We ran PET-OMat-S (machine-learned potential) on Al₂WTi (Pmmm, no. 47) and found that its lowest q = 0 optical phonon frequency ν_opt (minus sign if imaginary) is -69.99 cm^-1.
We ran DFT-LDA on Ti₂O₃ (R3̄c, no. 167) and found that its lowest q = 0 optical phonon frequency ν_opt (minus sign if imaginary) is 219.3 cm^-1.
We ran DFT (PBE) on Ga2AlInO6 (R3) and found that its lowest q = 0 optical phonon frequency ν_opt (minus sign if imaginary) is 142.5 cm^-1, its average high-frequency dielectric constant is 4.309, its static refractive index n(0) averaged over directions is 2.076 and its signed birefringence (nε − nω) is -0.054.
When AuLi₃H₄O₄ (Cm, no. 8) is calculated with SevenNet-l3i5 (machine-learned potential), the lowest q = 0 optical phonon frequency ν_opt (minus sign if imaginary) is 68.01 cm^-1.
We ran Stillinger-Weber (force field) on a 2D slab of MoSSe (+1% equibiaxial in-plane strain) and found that its lowest q = 0 optical phonon frequency ν_opt (minus sign if imaginary) is 133.5 cm^-1.
We ran r2SCAN meta-GGA on GaInP₂ (P3m1, no. 156) (-2.4% (0001) biaxial strain) and found that its lowest q = 0 optical phonon frequency ν_opt (minus sign if imaginary) is 63.17 cm^-1.
When ThCr2Si2-type Pd₂LaAs₂ (-1% (001) biaxial strain) is calculated with PET-OMAD-S (machine-learned potential), the lowest q = 0 optical phonon frequency ν_opt (minus sign if imaginary) is 49.70 cm^-1.
We ran PET-OMAD-S (machine-learned potential) on δ-WN (P6̄m2, no. 187) and found that its lowest q = 0 optical phonon frequency ν_opt (minus sign if imaginary) is 465.4 cm^-1.
When Zr₂HfCN₂ (P3m1, no. 156) is calculated with PET-OMAD-S (machine-learned potential), the lowest q = 0 optical phonon frequency ν_opt (minus sign if imaginary) is 123.1 cm^-1.
When NiZnIn2 (P-3m1) is calculated with DFT (PBEsol), the lowest q = 0 optical phonon frequency ν_opt (minus sign if imaginary) is 100.9 cm^-1.
We ran MACE-MPA-0 (machine-learned potential) on GeSiO₄ (P6₃, no. 173) and found that its lowest q = 0 optical phonon frequency ν_opt (minus sign if imaginary) is -55.70 cm^-1.
When TlScS₂ (P6₃/mmc, no. 194) (-2% (101̄0) biaxial strain) is calculated with DFT (PBEsol), the lowest q = 0 optical phonon frequency ν_opt (minus sign if imaginary) is 38.72 cm^-1.